When LaPdGa5 (space group No. 123) is calculated with MS1, the formation energy is -0.57 eV per atom. We ran r2SCAN on HfGa5 (space group No. 65) and found that its formation energy is -0.13 eV per atom. When La3ScO6 (space group No. 148) is calculated with PBEsol, the formation energy is -3.50 eV per atom. We ran PET-OMat-S (machine-learned potential) on Mo2NiSi2 (space group No. 127) and found that its formation energy is -0.32 eV per atom. We ran RPA@r²SCAN on AuAs (space group No. 164) and found that its formation energy is 0.14 eV per atom. We ran PET-OMAD-S (machine-learned potential) on InBiSe2 (space group No. 160) and found that its formation energy is -0.35 eV per atom. When Fe3SnAl2 (space group No. 123) is calculated with PBEsol, the formation energy is -0.14 eV per atom. We ran r²SCAN+rVV10 on KSnClI2 (space group P21/m) and found that its formation energy is -1.41 eV per atom. When ZrAuCuSn (space group No. 47) is calculated with SCAN, the formation energy is -0.42 eV per atom. We ran r²SCAN-L on SiSn (space group Cm) (remark: doubtful: it includes the strain energy of another functional's geometry) and found that its formation energy is 0.46 eV per atom. When Pt3Se4Te2 (space group C2/m) is calculated with r²SCAN+D3(BJ), the formation energy is -0.42 eV per atom. When ordered Cd0.5Hg0.5O (space group No. 194) is calculated with MS2, the formation energy is -0.76 eV per atom.